DFT results

Cu(111) (clean surface), reaction C8H18O3P* + H2O → OctPO3H2 + OH* at a full inhibitor layer of octylphosphonic acid (bound by OctPO3H2 → PC8H18O3* + ½ H2; 5.4 per nm²), 1.48 nm² cell by r²SCAN+rVV10 (remark: an unconfirmed saddle; other bonds change too) -> H-O distance at the transition state (a bond that the reaction forms) 1.21 Å, O-H distance at the transition state (a bond that the reaction breaks) 1.15 Å, O-Cu distance at the transition state (a bond that the reaction breaks, shortest of 3) 1.97 Å, O-Cu distance at the transition state (a bond that the reaction breaks, longest of 3) 2.88 Å, lower bound on the transition state's imaginary frequency 43 cm-1
a-HfO2 slab with 6.7 surface OH per nm², reaction CHO2* + H2O → HCOOH + OH* at a full inhibitor layer of HCOOH (bound by HCOOH + OH* → CHO2* + H2O; 6.7 per nm²), 1.19 nm² cell by r²SCAN+rVV10 (remark: an unconfirmed saddle; one patch of a glass that a learned potential made) -> H-O distance at the transition state (a bond that the reaction forms) 1.03 Å, O-Hf distance at the transition state (a bond that the reaction forms) 2.31 Å, O-H distance at the transition state (a bond that the reaction breaks) 1.60 Å, O-Hf distance at the transition state (a bond that the reaction breaks, shortest of 3) 2.16 Å, O-Hf distance at the transition state (a bond that the reaction breaks, longest of 3) 4.30 Å, lower bound on the transition state's imaginary frequency 77 cm-1
a-Si3N4 slab terminated by NH2 (4.3 nm⁻²) and NH (4.3 nm⁻²), reaction C8H18O3P* + H2 → OctPO3H2 + H* at a full inhibitor layer of octylphosphonic acid (bound by OctPO3H2 + NH2* → PC8H18O3* + NH3; 4.3 per nm²), 1.16 nm² cell by r²SCAN+rVV10 (remark: one patch of a glass that a learned potential made; the slab has a lower form) -> H-O distance at the transition state (a bond that the reaction forms) 1.27 Å, H-Si distance at the transition state (a bond that the reaction forms) 1.66 Å, H-H distance at the transition state (a bond that the reaction breaks) 0.96 Å, O-Si distance at the transition state (a bond that the reaction breaks) 2.12 Å, lower bound on the transition state's imaginary frequency 979 cm-1, zero-point correction to the transition-state energy (relative to the separated reactants) 0.14 eV